r²SCAN+U gives CuV2O6 in P-1 a Young's modulus of 74 GPa.

r2SCAN gives tetragonal Pd4Ag5 in I4/mmm a Young's modulus of 119 GPa.

r²SCAN+rVV10 gives Ba2Ca3Mg2 in I4/mmm a Young's modulus of 24 GPa.

r²SCAN+rVV10 predicts that Zn2AlO2N in Cmc21 has a Young's modulus of 174 GPa.

r²SCAN+rVV10 gives orthorhombic Sc3CoC4 in Immm a Young's modulus of 324 GPa.

r2SCAN predicts that triclinic Ga27As25N2 in P1 has a Young's modulus of 122 GPa.

r²SCAN+U+rVV10 predicts that tetragonal Ca2NiO3Cl in P4/nmm has a Young's modulus of 117 GPa.

r²SCAN+U gives A-site-ordered perovskite LaCu3Cr4O12 a Young's modulus of 312 GPa.